DFT results

PET-OMat-S (machine-learned potential) predicts that NiPdScCd (F-43m, no. 216) (remark: without LO-TO splitting) has an ω_max(Γ) of 210 cm-1.